First-principles data

IrSi in Pnma, Be on Si's site, rich limits set by the pure elements or spontaneous vacancies, ignoring other compounds | PBEsol on r²SCAN geometries (remark: not checked against measurements) | Be impurity formation energy in the Ir-rich limit, referenced to bulk Be -0.23 eV | Be impurity formation energy in the Si-rich limit, referenced to bulk Be 1.22 eV
RuTi in Pm-3m, Ni substitutional on Ru, Δμ_i ≤ 0 and vacancy E_f ≥ 0 as the only bounds on the rich limits, no limits from other compounds | r²SCAN (remark: not checked against measurements) | Ni impurity formation energy in the Ru-rich limit, referenced to bulk Ni 1.18 eV | Ni impurity formation energy in the Ti-rich limit, referenced to bulk Ni -0.52 eV
Pt atom dissolved interstitially in amorphous W36Si14N50, optimized from starting points in the largest free-volume pockets, avg. over sites | PBEsol on r²SCAN geometries (remark: not checked against measurements; a learned potential made the glass; the glass settled further at some sites) | insertion energy relative to bulk Pt 0.43 eV
copper in Fm-3m, Bi on a lattice site | optB86b-vdW on r²SCAN geometries (remark: not checked against measurements) | heat of solution of Bi from bulk bismuth 1.77 eV
extra Sn atom in OSG (SiCOH) with a methyl group on every Si, q = +2, E_F = E_g/2 above the VBM, average of the lowest-energy sites of all cells | PBEsol on r²SCAN geometries (remark: not checked against measurements; the glass is a bond-switching model) | insertion energy relative to bulk Sn 4.03 eV | solution energy relative to a free tin atom 0.46 eV
interstitial Ta solute atom in hydrogenated amorphous silicon carbonitride SiCN:H (39% H), in the 0 charge state, mean over the most stable site of each cell | DD-PBE0 on r²SCAN geometries (remark: not checked against measurements; the glass is a bond-switching model) | solution energy relative to a free tantalum atom -5.25 eV
V atom dissolved interstitially in amorphous TaC, optimized from starting points in the largest free-volume pockets, avg. over sites | r²SCAN (remark: not checked against measurements; a learned potential made the glass; an estimate, as the glass settled further at some sites; the glass settled further at some sites) | insertion energy relative to bulk V -1.16 eV
Mo3Si in Pm-3n, Cd on Si's site | RPBE on r²SCAN geometries (remark: not checked against measurements) | heat of solution of cadmium (references: bulk Cd and bulk Si) 2.72 eV
niobium trialuminide in I4/mmm, Au substitutional on Al, lowest-energy inequivalent site | PBEsol on r²SCAN geometries (remark: not checked against measurements) | heat of solution of gold (references: bulk Au and bulk Al) 0.12 eV
Mo atom dissolved interstitially in amorphous Sc2O3, q = +4, E_F = E_g/2 above the VBM, average of the lowest-energy sites of all cells | PBEsol on r²SCAN geometries (remark: not checked against measurements; a learned potential made the glass) | insertion energy relative to bulk Mo -0.53 eV | solution energy relative to a free molybdenum atom -7.65 eV
extra Fe atom in OSG (SiCOH) with a methyl group on every Si, q = +1, E_F = E_g/2 above the VBM, average of the lowest-energy sites of all cells | HSE06 on r²SCAN geometries (remark: not checked against measurements; the glass is a bond-switching model) | solution energy relative to a free iron atom -1.09 eV
tungsten monocarbide in P-6m2, Ar at a vacancy trap on the C sublattice, 6 W and 8 C around Ar, counting the energy to form the vacancy, Ar dissolved from its own gas, removed C placed in a pure C reservoir | PBEsol on rescaled r²SCAN geometries (remark: not checked against measurements) | solution energy without ZPE correction 10.70 eV | solution energy E_sol with r²SCAN ZPE 10.77 eV
an extra Fe atom in organosilicate glass (SiCOH) with CH2 as a quarter of its bridges, charge 0, mean over cells' lowest sites | DD-PBE0 on r²SCAN geometries (remark: not checked against measurements; the glass is a bond-switching model) | solution energy relative to a free iron atom -0.91 eV
Ta2AlC in P63/mmc, Cl trapped at a vacancy of C, Cl next to 6 Ta and 6 C, including the vacancy's formation, Cl taken from Cl2 gas, removed C referred to the pure element | PBEsol on rescaled r²SCAN geometries (remark: not checked against measurements; a site further from the vacancy may bind it more) | solution energy without ZPE correction 4.99 eV | solution energy E_sol with r²SCAN ZPE 5.03 eV
HfC in Fm-3m, Ni on Hf's site | RPBE on r²SCAN geometries (remark: not checked against measurements) | heat of solution of nickel (references: bulk Ni and bulk Hf) 5.68 eV
ruthenium monosilicide in Pm-3m, Pd substitutional on Si | PBEsol on r²SCAN geometries (remark: not checked against measurements; may not be converged with the cell's size) | heat of solution of palladium (references: bulk Pd and bulk Si) 1.90 eV
Y atom dissolved interstitially in amorphous Zr2Al2O7, q = +3, E_F = E_g/2 above the VBM, average of the lowest-energy sites of all cells | r²SCAN+rVV10 on r²SCAN geometries (remark: not checked against measurements; a learned potential made the glass) | insertion energy relative to bulk Y -4.82 eV | solution energy relative to a free yttrium atom -9.16 eV
Y dissolved interstitially in a-Si:H with 10% H, in the 0 charge state, mean over the most stable site of each cell | HSE06 on r²SCAN geometries (remark: not checked against measurements; a learned potential made the glass; charge or spin leaves the guest in some cells; an electronic state is unsure; the glass settled further in some cells) | solution energy relative to a free yttrium atom -4.97 eV
titanium disilicide in Fddd, Sc substitutional on Si | PBEsol on r²SCAN geometries (remark: not checked against measurements) | heat of solution of scandium (references: bulk Sc and bulk Si) 1.38 eV
Ir atom dissolved interstitially in amorphous AlN, q = +3, E_F = E_g/2 above the VBM, average of the lowest-energy sites of all cells | PBEsol on r²SCAN geometries (remark: not checked against measurements; a learned potential made the glass; charge or spin leaves the guest in some cells) | insertion energy relative to bulk Ir 5.10 eV | solution energy relative to a free iridium atom -3.27 eV
N3Ta4 in I4/mmm, Cu substitutional on N, ordered-vacancy NaCl-type structure, most stable of the symmetry-inequivalent sites | RPBE on r²SCAN geometries (remark: not checked against measurements) | Cu impurity formation energy, referenced to bulk Cu and N2 4.96 eV
Al3Ni2 in P-3m1, Nb substitutional on Ni | optB86b-vdW on r²SCAN geometries (remark: not checked against measurements; may not be converged with the cell's size) | heat of solution of niobium (references: bulk Nb and bulk Ni) 3.75 eV
WN in Pm-3m, Be on N's site | optB86b-vdW on r²SCAN geometries (remark: not checked against measurements) | Be impurity formation energy, referenced to bulk Be and N2 2.02 eV
dinickel silicide in Pnma, Os substitutional on Ni, lowest-energy inequivalent site | r²SCAN (remark: not checked against measurements) | heat of solution of osmium (references: bulk Os and bulk Ni) 0.70 eV